DFT results

TM run on hexagonal TiGe2 in P6222, hexagonal (remark: doubtful: the cell isn't fully relaxed) finished: calculated bandgap = 0.00 eV [experimental value: TiGe2 (Fddd): band gap = 0 eV (metallic, no gap)]
PBEsol run on BaSr2MgO in P4/mmm finished: heat of formation = -1.08 eV atom⁻¹
LMBJ run on trigonal LiAlS2 in P3m1, trigonal finished: electron effective mass m* = 0.61 m_0
WC run on cubic CuAl3 in Pm-3m, cubic, in the TiAl3 lattice finished: DOS near E_F (about ±0.2 eV) = 0.362 states/eV per atom, mean carrier speed at the Fermi energy = 12.22 10⁵ m/s
r2SCAN run on rhombohedral CsScS2 in R-3m, rhombohedral finished: mass density = 3.859 g/cm^3, average nearest-neighbor distance ⟨d_NN⟩ = 2.834 Å, unit cell dimension a = 3.884 Å, c-axis length = 23.91 Å, avg. NN distance at the Sc site (6 neighbors) = 2.634 Å
PBEsol run on rhombohedral InGa3TiSb5 in R3m, rhombohedral, in the InGa3AlSb5 lattice finished: DOS near E_F (about ±0.2 eV) = 0.417 states/eV per atom, DOS spin polarization near E_F = 85.09 %, largest local spin magnetic moment μ_spin = 0.791 Bohr magnetons
HSE06+D3(BJ) run on orthorhombic AuAlS2 in Pccm, orthorhombic finished: calculated bandgap = 2.11 eV
SevenNet-l3i5 (machine-learned potential) run on CoIrNi2Cu8 in I4/mmm finished: polycrystalline transverse sound velocity = 2.298 km/s, Debye temperature from elastic constants = 337.8 K
HSE06 run on monoclinic AlNbO4 in P21/c, monoclinic finished: calculated bandgap = 3.24 eV
LDA run on Ti2ZnAl in P4/mmm finished: heat of formation = -0.34 eV atom⁻¹
MS-PBEl run on cubic InZn2Sn in Fm-3m, cubic finished: DOS near E_F (about ±0.2 eV) = 0.426 states/eV per atom
MACE-MPA-0 (machine-learned potential) run on FeNiAl2 in P4/mmm finished: lowest q = 0 optical phonon frequency ν_opt (minus sign if imaginary) = 169.4 cm-1
OFR2 run on tetragonal Sr2CaAg3 in P4/mmm, tetragonal finished: calculated bandgap = 0.00 eV
HSE06+D3(BJ) run on monoclinic Sb2OSe2 in C2/m, monoclinic (remark: doubtful) finished: directionally averaged hole effective mass (harmonic mean) = 0.643 m_0
HSE06 run on rhombohedral Sc3Ga2Al2N7 in R-3m, rhombohedral finished: lowest q = 0 optical phonon frequency ν_opt (minus sign if imaginary) = 85.40 cm-1
PET-OMat-S (machine-learned potential) run on monoclinic Hf2Ti2CN in Pm, monoclinic finished: lowest q = 0 optical phonon frequency ν_opt (minus sign if imaginary) = 77.06 cm-1
r2SCAN run on tetragonal Ta2WMo in P4/mmm, tetragonal finished: volume per atom = 16.7 Å^3/atom
r2SCAN run on CsVOBrCl3 in P1, +2% biaxial strain in the (100) plane finished: longest Cl bond length in the first coordination shell = 2.295 Å, out-of-plane strain ε_⊥ for the (100) orientation = -2.098 %
PET-OMat-S (machine-learned potential) run on monoclinic AlInGa2N2As2 in Pm, monoclinic finished: volume per atom = 17.9 Å^3/atom
MACE-MPA-0 (machine-learned potential) run on tetragonal Nb2Hf2GeSi in P4mm, tetragonal finished: heat of formation = -0.37 eV atom⁻¹
PBEsol run on cubic Ca2TiPbO6 in Fm-3m, cubic finished: volume per atom = 12.9 Å^3/atom
PBE0 run on SnPtS4 in P-3m1, at 1 GPa finished: calculated smallest valence-to-conduction band gap at the same k-point = 2.836 eV
r2SCAN run on hexagonal ScNi2Si in P63/mmc, hexagonal finished: bulk resistivity at room temperature = 13.6 uOhm cm
rVV10 run on hexagonal Sb2Te, uniaxial strain ε = +0.8% along [1-100] finished: lowest q = 0 optical phonon frequency ν_opt (minus sign if imaginary) = 25.60 cm-1